With DFT-r2SCAN, we obtain for InGe₃N₃ in P2₁/m a V/N of 16 Å³/atom.
With DFT-r2SCAN, we obtain for Ba₂MoN₂ in Pmmn a V/N of 22 Å³/atom.
With DFT-r2SCAN, we obtain for Sr₃VSb₃ in P2₁/c a V/N of 35 Å³/atom.
Calculations on Ca₄O₃ in P4/mmm with DFT-r2SCAN yield a V/N of 17 Å³/atom.
With DFT-r2SCAN, we obtain for Zn₂WO₅ in Cmcm a V/N of 12 Å³/atom.
With SCAN, we obtain for YCuO₃ in Pnma a V/N of 11 Å³/atom.
Calculations on Sn2MoO7 in Ibam with r2SCAN+rVV10 yield a V/N of 14 Å³/atom.
Calculations on TiRuTeO₇ in P2₁2₁2₁ with r2SCAN+rVV10 yield a V/N of 11 Å³/atom.
With DFT-r2SCAN, we obtain for La2MoN3 in C2/m a V/N of 16 Å³/atom.
With DFT-r2SCAN, we obtain for Y₃NiHfN₅ in C2/m a V/N of 13 Å³/atom.
With DFT-r2SCAN, we obtain for LaSi2N3 in P21/c (no spin) a V/N of 14 Å³/atom.
With DFT-r2SCAN, we obtain for Re₂MnB₂ in P-3m1 a V/N of 11 Å³/atom.
With DFT-r2SCAN, we obtain for MgZnS₂ in Pnma a V/N of 18 Å³/atom.
With DFT-r2SCAN, we obtain for Ni₂VAl in Fm-3m a V/N of 12 Å³/atom.
With DFT-r2SCAN, we obtain for MgIr₂Zn₅ in Amm2 a V/N of 14 Å³/atom.
Calculations on Pd₂AuGaO₅ in P2₁/m with r2SCAN+rVV10 yield a V/N of 12 Å³/atom.